transition-state theory on HSE06-D3(BJ)//r2SCAN+rVV10 predicts that the reaction La-O-H* + ZnEt2 → La-O-ZnEt* + C2H6 (next cycle's ligand exchange; following O-H* + LaCp3 → O-La(C5H5)2* + CpH and then O-La(C5H5)2* + H2O → O-La(C5H5)(OH)* + CpH and then O-La(C5H5)(OH)* + H2O → O-La(OH)2* + CpH; the grafted La is bonded to two O and two OH of the surface) on OH-terminated α-cristobalite SiO₂(101) with 4.9 OH nm⁻² as single silanols (simulation box cross-sectional area: 1.63 nm2) (remark: r2SCAN+rVV10 missed its lab check on barriers; a higher saddle may lie on the way; other bonds change too; the starting surface has a lower form) has a log10 of the rate constant of crossing the barrier in s⁻¹ (from the adsorbed state, 100 °C) of 6.1, a log10 of the rate constant of crossing the barrier in s⁻¹ (from the adsorbed state, 200 °C) of 7.5, a log10 of the rate constant of crossing the barrier in s⁻¹ (from the adsorbed state, 300 °C) of 8.5 and a log10 of the rate constant of crossing the barrier in s⁻¹ (from the adsorbed state, 400 °C) of 9.2.